compound & space group & system & theory & result \\
\hline
TiNbAlC & #187 & P-6m2 configuration, 33% heteroatomic pairs & optB88-vdW & density of states within about 0.4 eV of the Fermi energy 0.350 states/eV per atom; energy relative to the ordered P-3m1 structure -23.46 meV atom⁻¹ \\
ZrNb$_{5}$N$_{6}$ & #155 & - & PW91 & density of states within about 0.4 eV of the Fermi energy 0.289 states/eV per atom \\
NbMo$_{3}$S$_{7}$Se & #156 & at 4 gigapascals & DFT-LDA & density of states within about 0.4 eV of the Fermi energy 0.197 states/eV per atom \\
Zr$_{2}$Mo$_{2}$C$_{3}$Si & #186 & -2% uniaxial strain parallel to [0001] & r²SCAN & density of states within about 0.4 eV of the Fermi energy 0.349 states/eV per atom; E(ε) − E(0) 4.627 meV atom⁻¹; tension-positive uniaxial stress -5.533 GPa \\